{"formula": "TS1 for aqueous NH3-assisted Si–O hydrolysis of the SiO2 model cluster SiF3-OSi(OH)3", "case": "3 further explicit waters, etchant at 1 mol/L, associative path; at this point: Si-O forms", "xc": "B3LYP-D4/C-PCM", "distance between the central Si and the leaving O [angstrom]": 1.580, "imaginary-mode frequency νi (magnitude) [cm⁻¹]": 55, "Si···O distance for the bond being formed [angstrom]": 2.612, "angle of the bond being formed to the leaving-group bond [deg]": 82}
{"formula": "second intermediate in the aqueous cleavage of the Si-O bond of Si(OH)3-OH by HF with H3PO4", "case": "3 further explicit waters, etchant at 1 mol/L, its parts already together, associative path; at this point: adduct", "xc": "B3LYP-D4/C-PCM", "distance between the central Si and the leaving O [angstrom]": 1.872, "silicon–fluorine distance in the new bond [angstrom]": 1.694, "angle between the newly formed bond and the leaving-group bond [deg]": 179}
{"formula": "the second intermediate in the aqueous cleavage of the Si-O bond of SiF3-OSi(NH2)3 (a cluster model of silicon oxynitride) by HF2⁻", "case": "3 further explicit waters, etchant at 1 mol/L, associative path; at this point: adduct", "xc": "B3LYP-D4/C-PCM", "distance between the central Si and the leaving O [angstrom]": 1.787}
{"formula": "the second transition state in the aqueous cleavage of the Si-O bond of Si-OH at a corner of the cube Si8O12, whose other corners bear H (a cluster model of SiO2) by HF2⁻", "case": "3 further explicit waters, etchant at 1 mol/L, associative path; at this point: Si-O breaks", "xc": "B3LYP-D4/C-PCM", "distance between the central Si and the leaving O [angstrom]": 2.319, "imaginary-mode frequency νi (magnitude) [cm⁻¹]": 153}
{"formula": "transition state of the first step in aqueous-phase Si-O cleavage of the SiO2 model compound Si(OSiH3)2F-OSiH3 by F⁻", "case": "3 further explicit waters, etchant at 1 mol/L, associative path; at this point: Si-F forms", "xc": "B3LYP-D4/C-PCM", "distance between the central Si and the leaving O [angstrom]": 1.621, "imaginary-mode frequency νi (magnitude) [cm⁻¹]": 97, "Si···F distance for the bond being formed [angstrom]": 2.350, "angle of the bond being formed to the leaving-group bond [deg]": 79}
{"formula": "first transition state in the aqueous cleavage of the Si-O bond of SiF3-OSi(OH)3 (a cluster model of SiO2) by water (helped by H2PO4⁻)", "case": "3 further explicit waters, etchant at 1 mol/L, associative path; at this point: Si-O forms", "xc": "B3LYP-D4/C-PCM", "remark": "the vibrations don't confirm a saddle", "distance between the central Si and the leaving O [angstrom]": 1.590, "Si···O distance for the bond being formed [angstrom]": 2.353, "angle of the bond being formed to the leaving-group bond [deg]": 84}
{"formula": "gaseous Si(O)Me⁺", "case": "singlet, cation of: methyloxosilicon", "xc": "ωB97X-D3(BJ)", "Si–O separation [angstrom]": 1.485, "Si–C separation [angstrom]": 1.822, "C–Si–O valence angle [deg]": 180}
{"formula": "second transition state in the aqueous cleavage of the Si-O bond of SiF3-OSi(OH)3 (a cluster model of SiO2) by water (helped by ethylenediamine)", "case": "3 further explicit waters, etchant at 1 mol/L, associative path; at this point: 2 H transfers", "xc": "B3LYP-D4/C-PCM", "distance between the central Si and the leaving O [angstrom]": 1.633, "imaginary-mode frequency νi (magnitude) [cm⁻¹]": 898}
{"formula": "3rd TS of Si-O scission in SiO2 wet etching (etchant H3PO4, water solvent, cluster model Si(OH)3-OSiH3)", "case": "3 further explicit waters, etchant at 1 mol/L, associative path; at this point: Si-O breaks", "xc": "B3LYP-D4/C-PCM", "distance between the central Si and the leaving O [angstrom]": 2.326, "imaginary-mode frequency νi (magnitude) [cm⁻¹]": 98}
{"formula": "first intermediate in the aqueous cleavage of the Si-O bond of Si(OH)3-OTi(OH)3 (a cluster model of a silicate of Ti) by water (helped by H3PO4)", "case": "3 further explicit waters, etchant at 1 mol/L, associative path; at this point: adduct", "xc": "B3LYP-D4/C-PCM", "distance between the central Si and the leaving O [angstrom]": 1.722}
{"formula": "first intermediate along the pathway for aqueous Si–O cleavage by HF in SiO2 modeled as the Si(OH)3-OSi(OSiH3)3 cluster", "case": "3 further explicit waters, etchant at 1 mol/L, associative path; at this point: adduct", "xc": "B3LYP-D4/C-PCM", "distance between the central Si and the leaving O [angstrom]": 1.660, "silicon–fluorine distance in the new bond [angstrom]": 1.720, "angle between the newly formed bond and the leaving-group bond [deg]": 92}
{"formula": "transition state of the gas-phase reaction Hf(CH3O)(MeCp)2(CH3) + Si(NH2)4 → Hf(MeCp)2(CH3)(NH2) + Si(NH2)3(OCH3)", "case": "singlet path, step 2 of 2; second reactant: a molecular model of an amino group; surface modeled: silicon nitride", "xc": "ωB97X-D3(BJ)", "d(Si–O) for the bond formed by the reaction [angstrom]": 1.68, "Si-O Mayer bond order (bond formed by the reaction)": 0.96}